PET-MAD-S 1.6 (machine-learned potential) gives Cu4 Ge1 Se6 Si1 Te2 Zn2 (space group No. 6) an energy of mixing from Cu2ZnSiSe3Te and Cu2ZnGeSe3Te in the Cm structure of 0.829 meV/atom.